{"compound": "ZrTi₂Ni₄Sb₄", "space_group": "I4̄2m, #121", "system": "electron carriers", "method": "HSE06+SOC", "Seebeck coefficient at 600 K and a carrier concentration of 1e+18 cm⁻³ [uV/K]": -649, "Seebeck coefficient at 600 K and a carrier concentration of 1e+19 cm⁻³ [uV/K]": -454, "Seebeck coefficient at 600 K and a carrier concentration of 1e+20 cm⁻³ [uV/K]": -261, "Seebeck coefficient at 600 K and a carrier concentration of 1e+21 cm⁻³ [uV/K]": -101}
{"compound": "YZnPO", "space_group": "R-3m", "system": "holes", "method": "HSE06+SOC", "Seebeck coefficient at 600 K and a carrier concentration of 1e+18 cm⁻³ [uV/K]": 600, "Seebeck coefficient at 600 K and a carrier concentration of 1e+19 cm⁻³ [uV/K]": 402, "Seebeck coefficient at 600 K and a carrier concentration of 1e+20 cm⁻³ [uV/K]": 209, "Seebeck coefficient at 600 K and a carrier concentration of 1e+21 cm⁻³ [uV/K]": 45}
{"compound": "PdSi₃P₂", "space_group": "P1, #1", "system": "hole carriers", "method": "HSE06+SOC", "Seebeck coefficient at 600 K and a carrier concentration of 1e+18 cm⁻³ [uV/K]": 181, "Seebeck coefficient at 600 K and a carrier concentration of 1e+19 cm⁻³ [uV/K]": 375, "Seebeck coefficient at 600 K and a carrier concentration of 1e+20 cm⁻³ [uV/K]": 203, "Seebeck coefficient at 600 K and a carrier concentration of 1e+21 cm⁻³ [uV/K]": 76}
{"compound": "BaP₄Te₂", "space_group": "Pnma, #62", "system": "hole carriers", "method": "r2SCAN+SOC", "remark": "The undoped crystal's own electrons and holes change the coefficient by 10 μV/K or more up to 10¹⁸ per cm³ at 900 K, and the second set's often at heavier doping and lower temperature too. Those values hang on the gap, and on giving electrons and holes the same relaxation time. r2SCAN usually makes a gap too narrow. HSE06 gives these bands a gap of 1.64 eV", "Seebeck coefficient at 600 K and a carrier concentration of 1e+18 cm⁻³ [uV/K]": 654, "Seebeck coefficient at 600 K and a carrier concentration of 1e+19 cm⁻³ [uV/K]": 456, "Seebeck coefficient at 600 K and a carrier concentration of 1e+20 cm⁻³ [uV/K]": 259, "Seebeck coefficient at 600 K and a carrier concentration of 1e+21 cm⁻³ [uV/K]": 72}
{"compound": "KZn(CO₃)F", "space_group": "P6̄c2, #188", "system": "electron carriers", "method": "HSE06+SOC", "Seebeck coefficient at 600 K and a carrier concentration of 1e+18 cm⁻³ [uV/K]": -515, "Seebeck coefficient at 600 K and a carrier concentration of 1e+19 cm⁻³ [uV/K]": -318, "Seebeck coefficient at 600 K and a carrier concentration of 1e+20 cm⁻³ [uV/K]": -140}
{"compound": "tetragonal thallium indium selenide", "space_group": "I4/mcm, #140", "system": "hole carriers", "method": "HSE06+SOC", "Seebeck coefficient at 600 K and a carrier concentration of 1e+18 cm⁻³ [uV/K]": 500, "Seebeck coefficient at 600 K and a carrier concentration of 1e+19 cm⁻³ [uV/K]": 304, "Seebeck coefficient at 600 K and a carrier concentration of 1e+20 cm⁻³ [uV/K]": 127}
{"compound": "CdC5ONH5Cl2", "space_group": "C2/c", "system": "holes", "method": "HSE06+SOC", "Seebeck coefficient at 600 K and a carrier concentration of 1e+18 cm⁻³ [uV/K]": 743, "Seebeck coefficient at 600 K and a carrier concentration of 1e+19 cm⁻³ [uV/K]": 545, "Seebeck coefficient at 600 K and a carrier concentration of 1e+20 cm⁻³ [uV/K]": 346, "Seebeck coefficient at 600 K and a carrier concentration of 1e+21 cm⁻³ [uV/K]": 142}
{"compound": "strontium diazide", "space_group": "Fddd, #70", "system": "electron carriers", "method": "HSE06+SOC", "Seebeck coefficient at 600 K and a carrier concentration of 1e+18 cm⁻³ [uV/K]": -574, "Seebeck coefficient at 600 K and a carrier concentration of 1e+19 cm⁻³ [uV/K]": -377, "Seebeck coefficient at 600 K and a carrier concentration of 1e+20 cm⁻³ [uV/K]": -190, "Seebeck coefficient at 600 K and a carrier concentration of 1e+21 cm⁻³ [uV/K]": -65}
{"compound": "Ba₂BiVO₆", "space_group": "Cmc2₁, #36", "system": "electron carriers", "method": "HSE06+SOC", "Seebeck coefficient at 600 K and a carrier concentration of 1e+18 cm⁻³ [uV/K]": -651, "Seebeck coefficient at 600 K and a carrier concentration of 1e+19 cm⁻³ [uV/K]": -453, "Seebeck coefficient at 600 K and a carrier concentration of 1e+20 cm⁻³ [uV/K]": -254, "Seebeck coefficient at 600 K and a carrier concentration of 1e+21 cm⁻³ [uV/K]": -59}
{"compound": "Bi₄In₂S₉", "space_group": "P3̄c1, #165", "system": "electron carriers", "method": "HSE06+SOC", "Seebeck coefficient at 600 K and a carrier concentration of 1e+18 cm⁻³ [uV/K]": -471, "Seebeck coefficient at 600 K and a carrier concentration of 1e+19 cm⁻³ [uV/K]": -278, "Seebeck coefficient at 600 K and a carrier concentration of 1e+20 cm⁻³ [uV/K]": -121, "Seebeck coefficient at 600 K and a carrier concentration of 1e+21 cm⁻³ [uV/K]": -60}
{"compound": "Ga2Te2S", "space_group": "Imm2", "system": "holes", "method": "r2SCAN+SOC", "Seebeck coefficient at 600 K and a carrier concentration of 1e+18 cm⁻³ [uV/K]": 604, "Seebeck coefficient at 600 K and a carrier concentration of 1e+19 cm⁻³ [uV/K]": 408, "Seebeck coefficient at 600 K and a carrier concentration of 1e+20 cm⁻³ [uV/K]": 234, "Seebeck coefficient at 600 K and a carrier concentration of 1e+21 cm⁻³ [uV/K]": 110}
{"compound": "Cs2LiAsO4", "space_group": "Cmc21", "system": "electrons", "method": "HSE06+SOC", "Seebeck coefficient at 600 K and a carrier concentration of 1e+18 cm⁻³ [uV/K]": -472, "Seebeck coefficient at 600 K and a carrier concentration of 1e+19 cm⁻³ [uV/K]": -278, "Seebeck coefficient at 600 K and a carrier concentration of 1e+20 cm⁻³ [uV/K]": -110}